Simulation summary

cubic ZrIr3(100)/tetragonal MgF2(110) interface; r2SCAN+rVV10 (remark: this method failed a lab check: work of separation); work of separation 0.91 J/m²